DFT results

We ran r2SCAN+rVV10 on the band of the rock of CH3 bonded to N (the 3rd highest in wavenumber of 5 such; 2 modes per cell) at the reacting site after the step O-H* + SiMe2(NMe2)2 → O-SiMe(NMe2)2* + CH4 on hydroxylated α-cristobalite SiO₂(101) (single silanols, 4.9 OH/nm²) (1.6 nm² cell) (remark: such values missed their lab check in r2SCAN+rVV10; the product may have lower forms) and found that its lowest harmonic frequency in the band is 1165 cm-1 and its highest harmonic frequency in the band is 1175 cm-1.